Calculated properties

When gaseous AgS (name: silver monosulfide) is calculated with binary-encounter-Bethe (BEB) theory on G0W0 levels//ωB97X-D3(BJ) (remark: not checked against measurements), the total electron-impact ionization cross section at 10 eV is 0.456 Å², the total electron-impact ionization cross section at 12 eV is 1.42 Å², the total electron-impact ionization cross section at 15 eV is 2.96 Å², the total electron-impact ionization cross section at 20 eV is 5.23 Å², the total electron-impact ionization cross section at 30 eV is 8.05 Å² and the total electron-impact ionization cross section at 50 eV is 9.94 Å².

When gaseous IrHCl (name: chlorohydridoiridium) is calculated with binary-encounter-Bethe (BEB) theory on G0W0 levels//ωB97X-D3(BJ) (remark: not checked against measurements), the total electron-impact ionization cross section at 10 eV is 0.222 Å², the total electron-impact ionization cross section at 12 eV is 1.00 Å², the total electron-impact ionization cross section at 15 eV is 2.81 Å², the total electron-impact ionization cross section at 20 eV is 5.54 Å², the total electron-impact ionization cross section at 30 eV is 8.78 Å² and the total electron-impact ionization cross section at 50 eV is 11.0 Å².

We ran binary-encounter-Bethe (BEB) theory on G0W0 levels//ωB97X-D3(BJ) on gaseous RuI(CO)3 (name: tricarbonyliodoruthenium) (remark: not checked against measurements) and found that its total electron-impact ionization cross section at 10 eV is 0.634 Å², its total electron-impact ionization cross section at 12 eV is 2.32 Å², its total electron-impact ionization cross section at 15 eV is 4.72 Å², its total electron-impact ionization cross section at 20 eV is 8.54 Å², its total electron-impact ionization cross section at 30 eV is 14.5 Å² and its total electron-impact ionization cross section at 50 eV is 19.0 Å².

We ran binary-encounter-Bethe (BEB) theory on Hartree-Fock orbitals with an ωB97M-V threshold on gaseous RuCl2(CO)4 (name: tetracarbonyldichlororuthenium) (remark: not checked against measurements) and found that its total electron-impact ionization cross section at 10 eV is 0.0486 Å², its total electron-impact ionization cross section at 12 eV is 0.682 Å² and its total electron-impact ionization cross section at 15 eV is 2.61 Å².

We ran binary-encounter-Bethe (BEB) theory on G0W0 levels//ωB97X-D3(BJ) on gaseous VO(OMe) (name: methoxooxovanadium) (remark: not checked against measurements) and found that its total electron-impact ionization cross section at 10 eV is 0.113 Å², its total electron-impact ionization cross section at 12 eV is 0.588 Å², its total electron-impact ionization cross section at 15 eV is 1.81 Å², its total electron-impact ionization cross section at 20 eV is 4.04 Å², its total electron-impact ionization cross section at 30 eV is 7.14 Å² and its total electron-impact ionization cross section at 50 eV is 9.89 Å².

When gaseous AsI (name: arsenic monoiodide) is calculated with binary-encounter-Bethe (BEB) theory on G0W0 levels//ωB97X-D3(BJ) (remark: not checked against measurements), the total electron-impact ionization cross section at 10 eV is 0.351 Å², the total electron-impact ionization cross section at 12 eV is 1.45 Å², the total electron-impact ionization cross section at 15 eV is 3.53 Å², the total electron-impact ionization cross section at 20 eV is 6.05 Å², the total electron-impact ionization cross section at 30 eV is 8.82 Å² and the total electron-impact ionization cross section at 50 eV is 10.1 Å².

We ran binary-encounter-Bethe (BEB) theory on G0W0 levels//ωB97X-D3(BJ) on gaseous nOctSH (name: 1-octanethiol) (remark: not checked against measurements) and found that its total electron-impact ionization cross section at 10 eV is 0.158 Å², its total electron-impact ionization cross section at 12 eV is 0.754 Å², its total electron-impact ionization cross section at 15 eV is 3.76 Å², its total electron-impact ionization cross section at 20 eV is 10.1 Å², its total electron-impact ionization cross section at 30 eV is 19.3 Å² and its total electron-impact ionization cross section at 50 eV is 26.4 Å².

When gaseous AlCl2(NEtMe) (name: dichloro(ethylmethylamido)aluminium) is calculated with binary-encounter-Bethe (BEB) theory on G0W0 levels//ωB97X-D3(BJ) (remark: not checked against measurements), the total electron-impact ionization cross section at 10 eV is 0.127 Å², the total electron-impact ionization cross section at 12 eV is 0.437 Å², the total electron-impact ionization cross section at 15 eV is 2.58 Å², the total electron-impact ionization cross section at 20 eV is 7.45 Å², the total electron-impact ionization cross section at 30 eV is 14.2 Å² and the total electron-impact ionization cross section at 50 eV is 19.5 Å².